LDA predicts that Nb6WCN6 (P3m1) has a ΔEf of -1.4 eV/atom.
r2SCAN predicts that YSc2N (R-3m) has a ΔEf of -1.0 eV/atom.
r2SCAN gives a vanadium-on-hafnium substitution (site 3 of 3) in TiHf5C6 (P-3m1) (1/20 substitution) a cell length a of 3.237 Å, a unit cell dimension c of 15.82 Å, a mean dopant-site bond length (CN = 6) of 2.227 Å and a per-atom volume change ΔV/V0 of -1.220 %.
RS-DDH gives a neutral Cd(i) center in Cd5MgS6 (R3) (24-atom host supercell) a calculated largest energy gap near the Fermi level of 1.998 eV and a calculated HOMO-LUMO energy gap ΔEHL of 1.998 eV.
optPBE-vdW predicts that AlTi2O5 (Cmcm) (remark: doubtful: it includes the strain energy of another functional's geometry) has a ΔEf of -3.2 eV/atom.
HSE12s gives the (110) surface of Li2PtAl (F-43m) (10.6 Å film) a calculated band gap of 0.0 eV.
PBEsol predicts that Li3NaFr2P2 (Pm) has a transverse elastic wave velocity in the polycrystal of 1.502 km s⁻¹ and an elastic Debye temperature θD of 166.6 K.
PBEsol gives a Ga(Co) center (next to 6 Al and 6 Co) in Al2Co2Ti (R3m) (1/14 substitution) a cell length a of 2.741 Å, a unit cell dimension c of 30.38 Å, a mean dopant-site bond length (CN = 12) of 2.659 Å and a per-atom volume change ΔV/V0 of 1.276 %.
PBEsol gives Ni9Nb4Ti2 (Cm) a DOS near EF (about ±0.4 eV) of 0.959 states/eV per atom and a ΔH_mix relative to Ti2Ni3 (C2/m) and Nb2Ni3 (C2/m) of 0.463 meV per atom.
PBEsol gives a neutral Ba vacancy (site 1 of 3) in Ba3Mn2CoO9 (R3m) (30-atom cell) a DOS near EF (about ±0.4 eV) of 0.495 states/eV per atom, a spin polarisation near the Fermi level of -38.90 %, a total spin magnetic moment of the cell of 3.715 μ_B and a maximum local spin moment of 2.308 μ_B.
MACE-MPA-0 (machine-learned potential) predicts that a Sn2Ga3CoSc3(10-10) slab (P-62m) (12.0 Å thin film) has a surface energy γ of 0.9 J m⁻².
r2SCAN predicts that a Sr(La) center (12-fold site) in Sn2LaMg (I-42m) (1/8 substitution) has a cell length a of 8.370 Å, a unit cell dimension c of 12.59 Å, a mean dopant-site bond length (CN = 12) of 3.478 Å and a per-atom volume change ΔV/V0 of 0.341 %.
PBEsol predicts that a Sb(Sn) center in Sn2Pb8S5Se5 (P-1) (1/4 substitution) (remark: doubtful) has a ΔE_sub of 0.9 eV.
optB86b-vdW gives MoTa4SSe9 (Cm) a DOS near EF (about ±0.4 eV) of 0.552 states/eV per atom.
TM gives CoIr (I4_1/amd) a net magnetic moment μ of 0.5 μB/atom.
PBEsol predicts that a (001)-cut slab of MgCaS2 (roughly 8 angstroms thick, using the ordered phase's crystallographic axes, outermost magnesium atoms replaced by manganese) has a net magnetic moment μ of 0.8 μB/atom.
WC predicts that a Zn2OS(110) slab (I-42d) (7.0 Å thin film) has a calculated band gap of 1.9 eV. Measurements on ZnO0.5S0.5 (alloy) find a band gap of 2.6 eV (films by pulsed laser deposition and ALD).
HISS+SOC gives an atomically thin sheet of Li2SeI6 (R-3) (2L) an electron affinity of 4.5 eV.
r2SCAN gives Co substituting for Ni in SrNi2Zn3 (P6/mmm) (1 in 12) a DOS near EF (about ±0.4 eV) of 0.496 states/eV per atom.
N12 predicts that TaTi2NaO6 (R-3) has a ΔEf of -2.6 eV/atom.
LDA predicts that a WCo2Si2(100) slab (I4/mmm) (7.0 Å thin film) (remark: doubtful: it includes the strain energy of another functional's geometry) has a surface energy γ of 2.7 J m⁻².
LDA predicts that a neutral V(Zr) center (8-fold site) in Pd4Zr3Sb4 (P1) (33-atom supercell, referenced to the pure elements) (remark: doubtful: it includes the strain energy of another functional's geometry) has a formation energy of 2.8 eV.
MACE-MPA-0 (machine-learned potential) gives Fe4VTi3 (P4/mmm) a ΔEf of -0.3 eV/atom.
PET-OMAD-S (machine-learned potential) gives a Nb(V) center in Co9V2Ti (P4/mmm) (1/8 substitution) a ΔE_sub of 0.2 eV.